Computed values

| crystal | symmetry | functional | width of the hyperbolic frequency range [eV] | mean imaginary dielectric constant ε₂ due to interband transitions at wavelengths of 800 to 2500 nm |
|---|---|---|---|---|
| La4AsSe3 | I4/mmm | r2SCAN+rVV10 | 0.00 | 1.4 |
| Nb6VAu | Cmmm | r²SCAN | 0.00 | 77 |
| Al4Pd4Ca3 | Immm | r²SCAN | 0.00 | 36 |
| Co2Sr2O5 | Ima2 | r2SCAN+U | 0.33 | 1.7 |
| GaZn2CuLa | Imm2 | r²SCAN | 0.00 | 39 |
| Al5Ag7Sr | Imm2 | r²SCAN | 0.00 | 56 |
| CaCoGe2 | Cmcm | r²SCAN | 0.00 | 28 |
| ZnLa3 | Immm | r²SCAN | 0.00 | 43 |
| Pt2CaSb2 | P2_1/m | r²SCAN | 0.00 | 37 |
| Ni2B | C2/m | r²SCAN | 0.00 | 35 |
| Ca2Pd15Ag2 | R-3m | r²SCAN | 0.00 | 45 |
| YCaSi4 | Immm | r²SCAN | 0.00 | 47 |
| GaZn11Mg | C2/m | r²SCAN | 0.00 | 101 |
| AgCo2La4 | Cmcm | r²SCAN | 0.00 | 49 |
| Ga4ZnNi3Y2 | P-4m2 | r²SCAN | 0.00 | 34 |
| BiGa2In9 | P4/mmm | r²SCAN | 0.00 | 69 |